A Pd dopant on a W site in tungsten trioxide (WO3) in P2_1/c, No. 14 (in the growth that favours it most, with chemical potentials relative to the elements of -0.08 eV for Pd and -5.96 eV for W) was studied in r²SCAN with HSE06 band edges (remark: not checked against measurements), where its defect formation energy at the valence band maximum (q = +1) equals 3.79 eV, its defect formation energy at the valence band maximum (q = 0) equals 5.16 eV, its defect formation energy at the valence band maximum (q = -1) equals 6.34 eV, its defect formation energy at the valence band maximum (q = -2) equals 7.68 eV, its defect formation energy at the valence band maximum (q = -3) equals 10.11 eV and its formation energy (EF = Eg/2) equals 4.58 eV.
A C atom (bonded to 3 C) of intact adsorbed benzaldehyde on hydroxylated monoclinic ZrO2(-111), with 4.5 bridging OH per nm² (coverage 0.75 per nm²) was studied in r²SCAN on r²SCAN+rVV10 geometries (remark: a bond of the surface opens), where its ground-state Bader charge of C equals 0.00 e, its Bader charge of C with the core hole (hole charge included) equals -1.18 e and its extra electrons in the adsorbate's Bader volumes with the core hole relative to the ground state (overestimate of charge transfer) equals 0.18.
Within HSE06-D3//r²SCAN+rVV10, Si2H6 adsorbed on Si(100)-(2×1), with one NH2 and one H on each dimer, and every NH2 on the same side of the row (coverage 0.85 per nm², intact) (remark: not checked against measurements; at best metastable, as a reacted form is lower in r2SCAN+rVV10) is found to have an E_ads (negative for stable adsorption) of -0.42 eV.
Within optB88-vdW//rev-vdW-DF2, fluorine-assisted abstraction H2O* + F* → HF* + OH* on Rh(111) precovered with 11.9 F per nm² (1.01 nm² cell) (remark: the same calculation in rev-vdW-DF2 missed its lab check on clean surfaces' barriers; the barrier may be too low, as DFT didn't follow the whole path; it binds differently on the clean surface) is found to have an ETS(covered) − ETS(clean), both relative to the gas phase of 1.07 eV.